Computed values

1. α-cristobalite SiO2(101) surface with a single-silanol density of 4.9 nm⁻², reaction O-SiHCl2* + H2O → O-SiHCl(OH)* + HCl (co-reactant's ligand exchange; following O-H* + SiHCl3 → O-SiHCl2* + HCl; the grafted Si is bonded to one O of the surface), 1.63 nm² surface cell: transition-state theory on RPBE//r2SCAN+rVV10 (remark: r2SCAN+rVV10 missed its lab check on barriers) log10(k/s⁻¹) from the adsorbed state at 300 °C 7.6, log10(k/s⁻¹) from the adsorbed state at 400 °C 8.3
2. (0001) face of β-Si3N4 bearing 6.0 NH2 and 6.0 NH per 100 Å², reaction N-H* + InCp → N-In* + CpH (first ligand exchange), 1.50 nm² supercell: transition-state theory on r2SCAN+rVV10 (remark: this method missed its lab check on barriers; the products lie above the transition state) log10(k/s⁻¹) from the adsorbed state at 300 °C 2.9, log10(k/s⁻¹) from the adsorbed state at 400 °C 4.2
3. uncovered Nb(110) surface, reaction N2H4 → NHNH2* + H* (dissociative adsorption), 1.23 nm² surface cell: transition-state theory on RPBE//r2SCAN+rVV10 (remark: r2SCAN+rVV10 missed its lab check on barriers) log10(k/s⁻¹) from the adsorbed state at 100 °C 7.2, log10(k/s⁻¹) from the adsorbed state at 200 °C 8.3, log10(k/s⁻¹) from the adsorbed state at 300 °C 9.0, log10(k/s⁻¹) from the adsorbed state at 400 °C 9.6
4. bare Si(001)-2×1 surface, reaction Bi (adatom) + Si (top layer) → Bi (top layer) + Si (adatom) (an adatom's exchange into the top layer), 2.36 nm² surface cell: transition-state theory on rev-vdW-DF2//r2SCAN+rVV10 (remark: not checked against measurements) log10 of the rate constant in s⁻¹ at 400 °C 5.1, log10 of the rate constant in s⁻¹ at 600 °C 7.0, log10 of the rate constant in s⁻¹ at 800 °C 8.1, log10 of the rate constant in s⁻¹ at 1000 °C 8.9
5. Si0.5Ge0.5(100)-2×1 with one H saturating the dangling bond of each dimer atom, etch step (*Ge)SiH3 + *Ge-H → *Ge + *Ge + SiH4(g) (SiH4 leaving, with a neighbour's H; once the site has reacted with 2 H2), reacting Si initially has nearest neighbors H at 1.48, 1.48 and 1.49 Å and Ge at 2.39 Å and loses its bond to the one at 2.39 Å, 1.22 nm² cell: transition-state theory on HSE06-D3(BJ)//r2SCAN+rVV10 (remark: r2SCAN+rVV10 missed its lab check on barriers; one random arrangement of the alloy) log10(k/s⁻¹) for barrier crossing at 25 °C -12.3, log10(k/s⁻¹) for barrier crossing at 250 °C -1.0, log10(k/s⁻¹) for barrier crossing at 600 °C 5.0
6. Ge(110) surface with all other surface sites capped by H, reaction SnH3* + H* → SnH2* + H2(g) (elimination from an adsorbed fragment; the group's H leaves with the other site's H) at two bonded surface atoms (Ge-SnH3 and Ge-H), 1.36 nm² surface cell: transition-state theory on rev-vdW-DF2//r2SCAN+rVV10 (remark: not checked against measurements) log10 of the rate constant in s⁻¹ at 300 °C 2.9, log10 of the rate constant in s⁻¹ at 400 °C 4.4, log10 of the rate constant in s⁻¹ at 500 °C 5.5
7. amorphous InGaZnO4 with a surface OH density of 6.9 nm⁻², reaction O-H* + O-TaCl4* → (O)2TaCl3* + HCl (later ligand exchange; following O-H* + TaCl5 → O-TaCl4* + HCl; the grafted Ta is bonded to one O and one OH of the surface), 1.16 nm² supercell: transition-state theory on RPBE//r2SCAN+rVV10 (remark: r2SCAN+rVV10 missed its lab check on barriers; a lower path may exist; one patch of a glass that a learned potential made) log₁₀(k/s⁻¹) for barrier crossing at 100 °C 5.7, log₁₀(k/s⁻¹) for barrier crossing at 200 °C 7.3, log₁₀(k/s⁻¹) for barrier crossing at 300 °C 8.3, log₁₀(k/s⁻¹) for barrier crossing at 400 °C 9.1
8. hydroxylated rutile SnO2(110) (4.7 terminal OH nm⁻², 4.7 bridging OH nm⁻²), reaction O-H* + WF6 → O-WF5* + HF (first ligand exchange), 1.29 nm² surface cell: transition-state theory on HSE06-D3(BJ)//r2SCAN+rVV10 (remark: r2SCAN+rVV10 missed its lab check on barriers; sensitive to the slab's thickness; the products lie above the transition state) lg(k/s⁻¹), intermediate → TS, at 100 °C 4.2, lg(k/s⁻¹), intermediate → TS, at 200 °C 6.2, lg(k/s⁻¹), intermediate → TS, at 300 °C 7.5, lg(k/s⁻¹), intermediate → TS, at 400 °C 8.4
9. clean Si(001)-2×1, reaction H2O(g) → OH* + H* (dissociative adsorption) at facing atoms of two dimer rows (bare Si and bare Si), 2.36 nm² cell: transition-state theory on r2SCAN+rVV10 (remark: this method missed its lab check on barriers; a state with two lone dangling bonds may have a lower, spin-polarized form) log10(k/s⁻¹) from the adsorbed state at 800 °C 9.7, log10(k/s⁻¹) from the adsorbed state at 1000 °C 10.2
10. otherwise uncovered (110) surface of InSb, reaction Cl* + H* → HCl(g) (recombinative desorption) at two bonded surface atoms (In-Cl and Sb-H), 1.80 nm² surface cell: transition-state theory on ωB97M-V//r2SCAN+rVV10 (remark: r2SCAN+rVV10 missed its lab check on barriers) log10 of the rate constant in s⁻¹ at 300 °C 0.6, log10 of the rate constant in s⁻¹ at 400 °C 2.4, log10 of the rate constant in s⁻¹ at 500 °C 3.8
11. anatase TiO2(001) with a terminal hydroxyl coverage of 4.7 OH/nm², reaction O-H* + Si2Cl6 → O-Si(SiCl3)Cl2* + HCl (first ligand exchange; SiCl3 = trichlorosilyl), 1.28 nm² surface cell: transition-state theory on rev-vdW-DF2//r2SCAN+rVV10 (remark: r2SCAN+rVV10 missed its lab check on barriers; other bonds change too; the saddle may be that of another motion) lg(k/s⁻¹), intermediate → TS, at 300 °C 8.9, lg(k/s⁻¹), intermediate → TS, at 400 °C 9.6
12. AlN(10-10) surface terminated by one NH2 per top-layer Al and one H per top-layer N, reaction N-AlMe2* + NH2 → N-AlMe(NH2)* + Me (ligand's substitution by a radical; following N-H* + AlMe3 → N-AlMe2* + CH4; the grafted Al is bonded to one N and one NH2 of the surface), 0.93 nm² surface cell: transition-state theory on r2SCAN+rVV10 (remark: not checked against measurements) log10(k/s⁻¹) from the adsorbed state at 300 °C 3.6, log10(k/s⁻¹) from the adsorbed state at 400 °C 4.9
13. Ge(111)-2×2 with adatoms, otherwise clean, reaction I* + H* → HI(g) (recombinative desorption) at an adatom and the nearest rest atom (Ge-I and Sn-H), 1.66 nm² surface cell: transition-state theory on rev-vdW-DF2//r2SCAN+rVV10 (remark: r2SCAN+rVV10 missed its lab check on barriers; the products lie above the transition state; the saddle may be that of another motion) log10 of the rate constant in s⁻¹ at 300 °C 7.0, log10 of the rate constant in s⁻¹ at 400 °C 7.9, log10 of the rate constant in s⁻¹ at 500 °C 8.6
14. ZnF2 (110), ligand transfer F* + SnCl4 → Cl* + SnFCl3, which hands Cl to a top Zn atom (originally bonded to 5 F), 1.65 nm² surface cell: transition-state theory on ωB97M-V//r2SCAN+rVV10 (remark: r2SCAN+rVV10 missed its lab check on barriers; a higher saddle may lie on the way; the products lie above the transition state) log10(k/s⁻¹) from the adsorbed state at 150 °C 10.0, log10(k/s⁻¹) from the adsorbed state at 250 °C 10.4, log10(k/s⁻¹) from the adsorbed state at 350 °C 10.7
15. bare m-HfO2(-111), reaction H2O → OH* + H* (dissociative adsorption), 1.31 nm² supercell: transition-state theory on HSE06-D3(BJ)//r2SCAN+rVV10 (remark: r2SCAN+rVV10 missed its lab check on barriers; a lower path may exist) log10(k/s⁻¹) from the adsorbed state at 100 °C 9.2, log10(k/s⁻¹) from the adsorbed state at 200 °C 10.0, log10(k/s⁻¹) from the adsorbed state at 300 °C 10.5, log10(k/s⁻¹) from the adsorbed state at 400 °C 10.9
16. bare rutile GeO2(110) slab, etch step SOCl2(g) → Cl (on 1 Ge) + SOCl (on 1 Ge and 1 O) (SOCl2 breaking its S-Cl bond), 1.07 nm² surface cell: transition-state theory on r2SCAN+rVV10 (remark: not checked against measurements; sensitive to the slab's thickness) log10(k/s⁻¹) for barrier crossing from the adsorbed state at 25 °C 10.6, log10(k/s⁻¹) for barrier crossing from the adsorbed state at 250 °C 11.4, log10(k/s⁻¹) for barrier crossing from the adsorbed state at 600 °C 11.8